With r²SCAN, we obtain for RbReF8 (P4/nmm) an energy above hull (E_hull) of 0.0 meV per atom, an E_coh per atom of 4.01 eV per atom, a density of 4.95 g cm⁻³ and a formation energy with SOC of -2.473 eV per atom.
Calculations on Ba2Te3 (P-1) with r2SCAN+rVV10 yield an elastic constant C44 of 11.9 GPa, an elastic constant C55 of 7.3 GPa, an elastic constant C66 of 25.2 GPa, an elastic constant C14 of -2.2 GPa, an elastic constant C15 of 5.4 GPa and an elastic constant C16 of -1.6 GPa.